According to r²SCAN+rVV10, monoclinic HfO2, space group P21/c, with Ca on 6.25% and Nb on 12.5% of cation sites (stress-free, one quasi-random Hf26Nb4Ca2O64 cell) has a calculated density of 9.275 g/cm^3 and an effective polar phonon frequency ω_eff of 340 cm-1. At the GGA-PBEsol level, Nb3Al with an amorphous structure (melt-quenched) (remark: not fully relaxed; a learned potential made the glass) shows a mass per unit volume of 7.21 g/cm^3 and a volume change from the Pm-3n crystal with as many atoms (uncertain by 0.5 points or more) of 2.2 %.